perovskite-type SrTiO3 with 2 Gd and 1 vacancy, both on the Sr sublattice, per 4 formula units, lowest-energy configuration found, zero stress, space group Pm, pseudocubic axes with a ≤ b ≤ c
functional: r2SCAN+rVV10
remark: not checked against measurements; the cell is polar, so this may be a frozen ferroelectric's response; omits the quantum motion that keeps real SrTiO3 non-polar; includes local shifts around the defects
P_ionic from formal oxidation states: 28.4 μC/cm²

InGaZnO4 (amorphous, low density, 5.53 g/cm³), Ga atom (with a share of the trapped electrons; neighbours O at 1.86, 1.87 and 1.89 Å; nearest metal Zn at 2.50 Å; 1.62 Å from the defect) at an O vacancy (charge 0; the missing O was bonded to 2 In, 1 Ga and 1 Zn; nearest metals Zn at 1.5 Å, Ga at 1.6 Å, In at 2.3 Å, In at 2.6 Å and Zn at 3.8 Å)
functional: r2SCAN ΔSCF
remark: not checked against measurements; a learned potential made the glass
Ga 2p XPS binding energy shift vs. the mean over Ga atoms in the defect-free film: -0.37 eV

neutral F atom interacting with a second neutral F atom in vacuum, lowest potential curve found, separated-atom asymptote set to zero
functional: scalar-relativistic r2SCAN
remark: not checked against measurements
interatomic potential at 0.7 Å: 56.52 eV
interatomic potential at 0.8 Å: 28.64 eV
interatomic potential at 0.9 Å: 13.72 eV
interatomic potential at 1 Å: 5.740 eV
interatomic potential at 1.1 Å: 1.536 eV
interatomic potential at 1.2 Å: -0.565 eV

orthorhombic V6Si5 (Ibam)
functional: r2SCAN+rVV10//rev-vdW-DF2
remark: not checked against measurements
harmonic ΔG of formation at 200 °C: -0.565 eV/atom
harmonic ΔG of formation at 300 °C: -0.560 eV/atom
harmonic ΔG of formation at 400 °C: -0.555 eV/atom

tetragonal ditungsten nitride (I4_1/amd), random substitution of nitrogen by hydrogen, defect-to-lattice-site ratio 12.0:100, corresponding to 36% of the nitrogen positions
functional: LDA on PBEsol geometries
density of states at the Fermi level: 0.43 states/(eV atom)

gas-phase dissociation Nb(NEt2)2 → Nb(NEt2) + NEt2
functional: r2SCAN-D4//ωB97X-D3(BJ)
remark: not checked against measurements
BDE at 0 K: 3.46 eV

polar o-HfO2 co-doped on the cation sublattice with La (12.5%) and Nb (12.5%), no applied stress, random alloy modelled by one Hf24La4Nb4O64 SQS, single-domain, axis convention: 1 the longest axis, 3 parallel to P on the fluorite-referenced branch
functional: PBEsol
remark: not checked against measurements
e33: -3.31 C/m²
e31: -3.19 C/m²
e32: -1.66 C/m²
e15: -0.36 C/m²
e24: 0.89 C/m²

cubic nickel monoaluminide (Pm-3m), biaxial tension, εxx = εyy, σzz = 0, z ⊥ (100)
functional: r2SCAN
remark: past the first instability in r2SCAN
Ni–Ni distance for the most elongated neighbor pair under 8% biaxial strain: 3.089 Å
Ni–Ni distance for the most elongated neighbor pair under 10% biaxial strain: 3.146 Å
Ni–Ni distance for the most elongated neighbor pair under 12% biaxial strain: 3.204 Å
Ni–Ni distance for the most elongated neighbor pair under 14% biaxial strain: 3.261 Å
Ni–Ni distance for the most elongated neighbor pair under 16% biaxial strain: 3.318 Å
Ni–Ni distance for the most elongated neighbor pair under 18% biaxial strain: 3.375 Å